LDA run on magnesium iridium silicide Mg2Ir2Si [C2/m, no. 12], Au incorporated on the Ir sublattice (AuIr), on 1 of 12 sublattice sites finished: density of states within about 0.4 eV of the Fermi level = 0.393 states/eV per atom
GGA-PBEsol run on ordered CaPdAs0.25P0.75 [Fmm2, no. 42] finished: density of states within about 0.4 eV of the Fermi level = 0.435 states/eV per atom, energy of mixing from CaPdAs and CaPdP in the P-6m2 structure = 1.251 meV/atom
LDA run on Ta3Nb4CN6 [I4mm] finished: density of states within about 0.4 eV of the Fermi level = 0.400 states/eV per atom
HSE03 run on Ge2BiGaTe5 [R3m], neutral Bi interstitial, 36-atom cell finished: density of states within about 0.4 eV of the Fermi level = 0.279 states/eV per atom